Tb₂CdS₄(0 1 1) surface (Pnma, #62) by DFT-r2SCAN -> surface energy 0.7 J/m²
Ba₆Ti₄O₁₃(O₂) (Pm, #6) by r2SCAN+rVV10 -> net magnetic moment 0.0 μB per atom
LiZr₂N₃ (C2/c, #15) by DD-r2SCANH with spin-orbit coupling -> calculated band gap 1.8 eV
Sc₂Ga₅RhO₁₂ (P1̄, #2), carriers: electrons by HSE06 with spin-orbit coupling where it matters -> mean electron effective mass 1.10 electron masses
TiPt₂Cd(1 1 2) surface (I4/mmm, #139) by DFT-r2SCAN -> surface energy 1.4 J/m²
Li₂PdSn (F4̄3m, #216) by r2SCAN+rVV10 -> density 6.32 g/cm³, energy above competing phases -25 meV/atom, cohesive energy 3.37 eV/atom, states at Fermi level 0.33 per eV per atom
La₂FeB₁₀(0 1 0) surface (Pbam, #55) by DFT-r2SCAN -> surface energy 2.6 J/m²
PbS₂ (I4/mcm, #140) by r2SCAN+rVV10 -> density 6.42 g/cm³, energy above competing phases 27 meV/atom, cohesive energy 3.51 eV/atom
antiferrodistortive SrTiO₃(1 0 0) surface by DFT-r2SCAN -> adsorption energy of whole CH4 in r2SCAN -0.15 eV
Ti3CoNi2Ga3 (P-6) by DFT-r2SCAN -> net magnetic moment 0.0 μB per atom
AgHgF₃ (R3c, #161) by DFT-HSE06 -> calculated least direct gap 1.65 eV, calculated band gap with spin-orbit coupling 1.48 eV
NiPd₅ (P4/mmm, #123), double counting: fixed, kelvin: 600 by r2SCAN+DMFT at 600 K with a fixed double counting -> magnetic ions' share of the states at the poorer edge of the gap by DMFT, taken as 0 if there is no gap or a wide band sets it 0.00 %
Zn₃Ga₆Ge₂SiAs₃P₉ (Cm, #8) by DFT-r2SCAN -> density 4.36 g/cm³, energy above competing phases 10 meV/atom, cohesive energy 3.44 eV/atom
Y₇Ni₄Sb₃Te₆ (P31m, #157) by DFT-HSE06 -> calculated least direct gap 1.27 eV, calculated band gap with spin-orbit coupling 0.30 eV
Mg₂ZnN₂ (P6₃/mmc, #194) by DFT-r2SCAN -> shear modulus 44 GPa, Young's modulus 115 GPa
Ca₃Mg₃Al₁₀Te₂₀ (R3, #146) by DFT-r2SCAN -> net magnetic moment 0.0 μB per atom
CaMoO₃(1 0 0) surface (Pnma, #62) by DFT-r2SCAN -> surface energy 1.5 J/m²
orthorhombic Ba₂SiO₄ by r2SCAN+U, at the ground state's structure -> estimated depth of Ce³⁺'s 5d level below the conduction band 1.12 eV
BaV10O17 (C2/c), neutral V vacancy by r2SCAN+U -> change of the net moment by a vacancy 1 μB
Li₂Mg₂O₃ (R3̄m, #166) by DD-r2SCANH -> excess of the least direct gap over the band gap by DD-r2SCANH 0.00 eV
Ba₂CeCdO₅ (Ima2, #46) by DFT-r2SCAN -> bulk modulus 89 GPa
BaLaAlO₄(0 1 1) surface (P2₁2₁2₁, #19) by DFT-r2SCAN -> surface energy 1.1 J/m²
ScSbSi₂S₆ (R3, #146) by r2SCAN+rVV10 -> volume 22 Å³ per atom
In₃TaTe₄ (Pnma, #62) by r2SCAN+rVV10 -> formation energy -0.2 eV per atom